monoclinic sodium gallium arsenide NaGaAs (C2/m) was studied in PET-MAD-S 1.6 (machine-learned potential), where its mean atomic volume equals 23 Å³/atom.